## Co2Ni3Si10 (space group Immm)
r²SCAN results
volume: 12.7 Å³/atom

## rhombohedral Sr₂AsAt (space group R3̄m, rhombohedral)
PET-MAD-S 1.6 (machine-learned potential) results
shear modulus (Hill average): 13.42 GPa
Young's modulus (Hill average): 34.23 GPa
Poisson's ratio (Hill average): 0.275
longitudinal speed of sound in a polycrystal: 2.936 km/s
transverse speed of sound in a polycrystal: 1.636 km/s
elastic Debye temperature: 161.2 K

## cubic Ga₂Ti₃O (space group P4₁32, cubic), mercury incorporated on the gallium sublattice (Hg_{Ga}), 1 of 8 replaced
r²SCAN results
substitution energy: 1.22 eV

## tetragonal ordered Mg₀.₅Zn₀.₅O (space group P4/nmm, tetragonal), copper incorporated on the zinc sublattice (Cu_{Zn}), 1 of 8 replaced
MS0 results
calculated gap between filled and empty levels: 1.212 eV

## NaCl-type indium(II) selenide(0 0 1) surface, thickness t = 8.7 Å
r²SCAN results
surface energy: 0.26 J/m2

## V5Ru2 (space group C2/m)
BLYP results
density of states within about 0.2 eV of the Fermi level: 0.679 states/eV per atom

## trigonal Zn₈Zr₃Sc (space group P3m1, trigonal), tantalum incorporated on the zirconium sublattice (Ta_{Zr}) (next to 12 Zn and 4 Zr), 1 of 9 replaced
GGA-PBEsol results
density of states within about 0.4 eV of the Fermi level: 0.907 states/eV per atom

## W5Mo4 (space group C2/m), (100) surface, 18.9 Å film
HISS results
remark: doubtful: it includes the strain energy of another functional's geometry
surface energy: 4.75 J/m2

## triclinic Sn₂SiGe₃ (space group P1, triclinic), bismuth incorporated on the germanium sublattice (Bi_{Ge}) (site 3 of 6), 1 of 12 replaced
LDA results
remark: doubtful: it includes the strain energy of another functional's geometry
substitution energy: 0.95 eV

## rhombohedral B₂PSb (space group R3m, rhombohedral), germanium incorporated on the phosphorus sublattice (Ge_{P}) (site 2 of 2), 1 of 18 replaced
r2SCAN+SOC results
remark: doubtful: it includes the strain energy of another functional's geometry
substitution energy: 0.72 eV

## rhombohedral Al₃CuNi(112̄0) surface (space group R3m, rhombohedral), thickness t = 4.2 Å
LDA results
remark: doubtful
density of states within about 0.2 eV of the Fermi level: 0.749 states/eV per atom

## 2H-YCuO2 (space group P63/mmc), (11-20) surface, 3.5 Å film
HISS results
calculated band gap: 4.37 eV
observed: bulk YCuO2 (phase not stated): optical gap 3.5 eV

## rhombohedral TaZr₃Ca₄N₈ (space group R3̄m, rhombohedral), arsenic incorporated on the nitrogen sublattice (As_{N}) (next to 3 Ca and 3 Zr), 1 of 16 replaced
HSE results
density of states within about 0.4 eV of the Fermi level: 0.123 states/eV per atom

## cubic calcium difluoride, oxygen incorporated on the fluorine sublattice (O_{F}), dopant: O, 12.5%
HSE results
net spin moment of the cell: 1 μB
largest spin moment on one atom: 0.897 μB

## orthorhombic AlRu₃NbTi(0 1 0) surface (space group Amm2, orthorhombic), thickness t = 8.6 Å
GGA-PBEsol results
surface energy: 2.74 J/m2

## Zr2PdSi2 (space group P4/mbm), neutral Si interstitial, 40-atom cell
PBEsol+DMFT results
largest lasting moment of a d shell in the paramagnet: 0.019 μB
largest instantaneous moment of a d shell: 0.800 μB